Calculated properties

We ran r²SCAN+rVV10 on La8 Sb5 Se1 (space group I$\bar{4}$, tetragonal) and found that its plasma frequency is 1.83 eV, its rms Fermi velocity is 1.87 ×10⁵ m/s, its resistivity times mean free path is 29.0 ×10⁻¹⁶ Ω m², its lowest plasma frequency is 1.73 eV, its highest plasma frequency is 1.88 eV and its resistivity times mean free path along best axis is 27.7 ×10⁻¹⁶ Ω m².
When UOs4P12 (space group Im-3) is calculated with r²SCAN, the mean Bader charge (U) is 1.85 e, the mean Bader charge (Os) is 0.03 e and the mean Bader charge (P) is -0.16 e.
When Au1 Pd8 Si2 (space group Immm, orthorhombic) is calculated with r²SCAN, the reflectance (450 nm) is 55 %, the reflectance (550 nm) is 61 %, the reflectance (633 nm) is 65 % and the reflectance (650 nm) is 65 %.
We ran r²SCAN on Sc1 Y3 (space group P$\bar{6}$m2, hexagonal) and found that its interband ε2 (3 eV) is 9.8 and its interband ε2 (5 eV) is 4.0.
We ran r²SCAN on Na3Ca2AmO6 (space group C2/m) and found that its mean Bader basin volume (Na) is 8.5 Å³, its mean Bader basin volume (Ca) is 11.6 Å³, its mean Bader basin volume (Am) is 14.7 Å³ and its mean Bader basin volume (O) is 16.6 Å³.
When Na2CeNpCl8 (space group P-1) is calculated with r²SCAN+U, the mean electron effective mass is 14.00 electron masses.
When Au7Zn3Ga (space group C2/m) is calculated with r²SCAN, the mean Bader charge (Au) is -0.38 e, the mean Bader charge (Zn) is 0.65 e and the mean Bader charge (Ga) is 0.71 e.
When Bi1 In2 Sn2 (space group P$\bar{3}$m1, trigonal) is calculated with r²SCAN+rVV10, the interband ε2 (0.5 eV) is 209, the interband ε2 (0.75 eV) is 116, the interband ε2 (1 eV) is 80, the interband ε2 (1.25 eV) is 63, the interband ε2 (1.5 eV) is 44 and the interband ε2 (2 eV) is 26.